Simulation summary

compound & symmetry & system & method & result \\
\hline
ilmenite-type magnesium metagermanate & - & uniaxially strained by +1% along [0001], zero transverse strain & r2SCAN & mean distance to the nearest neighbour 1.901 Å; shortest distance from Mg to its first shell of neighbours 2.024 Å; longest distance from Mg to its first shell of neighbours 2.183 Å \\
TlLi$_2$AsI$_6$ & R-3 & uniaxially strained by +2% along [0001], zero transverse strain & r2SCAN & mean distance to the nearest neighbour 2.969 Å; shortest distance from As to its first shell of neighbours 2.888 Å; longest distance from As to its first shell of neighbours 2.888 Å \\
Ga$_3$Co$_2$Mn & P4/mmm & ε$_{biax}$ = -3.6% in the (110) plane, all other strains zero & r2SCAN & mean distance to the nearest neighbour 2.416 Å; shortest distance from Mn to its first shell of neighbours 2.538 Å; longest distance from Mn to its first shell of neighbours 2.739 Å \\
AlTaPt2 & Pmm2 & on the lattice of MgTaPt2 & r2SCAN & mean distance to the nearest neighbour 2.704 Å; mean distance from the Al site to its 12 nearest neighbours 2.846 Å \\
AlCuRh$_2$ & P4/mmm & using the Ni$_2$CuAl cell parameters & r2SCAN & mean distance to the nearest neighbour 2.478 Å; mean distance from the Rh site to its 12 nearest neighbours 2.516 Å \\
TiHf$_2$Se$_4$Te$_2$ & P3m1 & shear strain of +6.75% between the [11-20] and [0001] directions & r2SCAN+D3(BJ) & mean distance to the nearest neighbour 2.668 Å; shortest distance from Hf to its first shell of neighbours 2.639 Å; longest distance from Hf to its first shell of neighbours 2.872 Å \\
Ru$_3$W$_4$ & R3m & using the W$_4$Mo$_3$ cell parameters & r2SCAN & mean distance to the nearest neighbour 2.586 Å; mean distance from the Ru site to its 8 nearest neighbours 2.780 Å \\
ZnMoNbTi & P4mm & uniaxially strained by -3% along [001], zero transverse strain & r2SCAN & mean distance to the nearest neighbour 2.711 Å; shortest distance from Mo to its first shell of neighbours 2.714 Å; longest distance from Mo to its first shell of neighbours 3.259 Å \\